Calculated properties

At the RPA@PBEsol level, Co<sub>9</sub>MoV<sub>2</sub> (space group P-3m1, #164) (remark: doubtful: it includes the strain energy of another functional's geometry) shows a formation energy of -0.04 eV atom⁻¹.
According to GGA-PBEsol, Be<sub>3</sub>Hg<sub>2</sub>S<sub>6</sub>Zn (space group P3m1, #156) has a formation energy of -0.64 eV atom⁻¹.
According to optB86b-vdW, CdNSY (space group R-3m, #166) (remark: doubtful: it includes the strain energy of another functional's geometry) has a formation energy of -0.87 eV atom⁻¹.
According to PET-OMat-S (machine-learned potential), SnGeSi3 (space group R3m) has a formation energy of 0.11 eV atom⁻¹.
According to RPA@r²SCAN, CaCuGaLa (space group F-43m, #216) has a formation energy of -0.31 eV atom⁻¹.
At the MACE-MPA-0 (machine-learned potential) level, Ti3PtN (space group Pm-3m) shows a formation energy of -1.23 eV atom⁻¹.
According to vdW-DF-cx, orthorhombic LaInO3 (space group Pnma) (remark: doubtful: it includes the strain energy of another functional's geometry) has a formation energy of -2.71 eV atom⁻¹.
At the MACE-MPA-0 (machine-learned potential) level, Hf<sub>2</sub>N<sub>2</sub>S (space group Immm, #71) shows a formation energy of -1.79 eV atom⁻¹.
According to PET-OMat-S (machine-learned potential), ScMo2B6 (space group P6/mmm) has a formation energy of -0.57 eV atom⁻¹.
At the r²SCAN level, Ag<sub>2</sub>InO<sub>4</sub>Sc (space group P-3m1, #164) shows a formation energy of -1.90 eV atom⁻¹.
According to HSE, SnSiGe5C (space group Pm) has a formation energy of 0.36 eV atom⁻¹.
At the r²SCAN level, RbKO (space group R-3m) shows a formation energy of -1.14 eV atom⁻¹.
According to RPA@r²SCAN, Al<sub>2</sub>N<sub>4</sub>SnZn (space group Pm, #6) has a formation energy of -0.78 eV atom⁻¹.
According to PET-MAD-S 1.6 (machine-learned potential), GePtTi (space group P-62m, #189) has a formation energy of -0.80 eV atom⁻¹.
At the HSE level, Al<sub>8</sub>As<sub>3</sub>N<sub>5</sub> (space group I-4m2, #119) (remark: doubtful: it includes the strain energy of another functional's geometry) shows a formation energy of -0.71 eV atom⁻¹.
At the optB86b-vdW level, Al<sub>2</sub>AuBa<sub>2</sub> (space group R-3m, #166) (remark: doubtful: it includes the strain energy of another functional's geometry) shows a formation energy of -0.39 eV atom⁻¹.